the monoclinic P21/c polymorph of HfO2 doped with lanthanum (12.5% of metal sites, each cation plane normal to the polar phase's b axis filled before the adjacent one is started) and compensated by oxygen vacancies (3.12% of oxygen sites) (Hf28La4O62 cell at its equilibrium lattice parameters) was studied in r2SCAN+rVV10 (remark: not checked against measurements), where its shortest edge of the pseudocubic cell equals 5.176 Å, its middle edge of the pseudocubic cell equals 5.205 Å and its longest edge of the pseudocubic cell equals 5.315 Å.